Computed values

Calculations on an extra Y atom in amorphous Ni50Ta50 (relaxed from the largest voids, mean over sites) with r2SCAN (remark: a learned potential made the glass) yield a Bader charge of Y (at rest) of 1.44 e, a Bader volume of Y (at rest) of 14.0 Å³, a magnetic moment of Y (at rest) of 0 μB and a distance from Y to its nearest atom (at rest) of 2.59 Å. Calculations on the Y interstitial defect in hydrogenated a-C with 36 at.% H (charge state q = +2, lowest-energy site per supercell, averaged over supercells) with r2SCAN (remark: the glass is a bond-switching model; charge or spin leaves the guest in some cells) yield a Bader charge of Y of 1.93 e and a net spin moment of 1 μB. Calculations on Y migration by the vacancy mechanism in Al3Sc (Pm-3m) (starting from Y on Al's site and a vacancy of Al, whose lowest pair has Y moved to Sc's site) with r2SCAN yield a Bader charge of Y (at the transition state) of 1.07 e, a magnetic moment of Y (at the transition state) of 0 μB, a relaxation volume (at the transition state) of 21.5 Å³, a shortest Y-Al distance (at the transition state) of 2.93 Å and a shortest Y-Sc distance (at the transition state) of 2.99 Å. Calculations on the Ge-H pair (Ge_Y–Hᵢ) in cubic yttrium oxide (charge +2, on the Y site with 6 O at 2.25 to 2.33 Å, atom: Y with 6 O at 2.22 to 2.42 Å and 1 H at 2.33 Å, 2.3 Å from the defect) with r2SCAN yield a Bader charge of Y (ground state) of 2.20 e and a change in the Bader charge of Y (from the perfect crystal) of 0.00 e. With r2SCAN, we obtain for Y interstitial in a-ZrB₂ (relaxation started from the biggest holes in the network, averaged over sites) (remark: a learned potential made the glass) a Bader charge of Y (at rest) of 1.34 e, a Bader volume of Y (at rest) of 14.5 Å³, a magnetic moment of Y (at rest) of 0 μB and a distance from Y to its nearest atom (at rest) of 2.46 Å. With r2SCAN, we obtain for an extra Y atom in amorphous Ru50Zr50 (relaxed from the largest voids, mean over sites) (remark: a learned potential made the glass) a Bader charge of Y (at rest) of 1.35 e, a Bader volume of Y (at rest) of 15.5 Å³, a magnetic moment of Y (at rest) of 0 μB and a distance from Y to its nearest atom (at rest) of 2.75 Å. With r2SCAN, we obtain for Y diffusion by exchange with a vacancy in trigonal V₂N (divanadium nitride) (P3̄1m) (on the V sublattice, in a pair with one V vacancy) a Bader charge of Y (in the lowest state) of 1.53 e, a magnetic moment of Y (in the lowest state) of 0 μB, a relaxation volume (in the lowest state) of 3.0 Å³, a shortest Y-N distance (in the lowest state) of 2.43 Å and a shortest Y-V distance (in the lowest state) of 2.62 Å. With r2SCAN, we obtain for Y interstitial in a-W₃₉Si₂₃N₃₈ (relaxation started from the biggest holes in the network, averaged over sites) (remark: a learned potential made the glass) a Bader charge of Y (at rest) of 1.95 e, a Bader volume of Y (at rest) of 13.3 Å³, a magnetic moment of Y (at rest) of 0 μB and a distance from Y to its nearest atom (at rest) of 2.25 Å.